Ca3Ag2Al in P4/mmm
functional: HSE06
average DOS within approximately ±0.2 eV of the Fermi level: 0.557 states/eV per atom